Simulation summary

Within DFT-PBEsol, Sc$_3$C$_2$ (R$\bar{3}$m, rhombohedral) (external pressure of 10 GPa) is found to have a DOS within ~0.2 eV of E$_F$ of 0.494 states/eV per atom.
W$_3$CrO$_{12}$ (Cm, monoclinic) (external pressure of 5 GPa) was studied in DFT-r2SCAN (remark: doubtful), where its hole effective mass m$_h$* harmonically averaged over directions equals 1.601 m₀.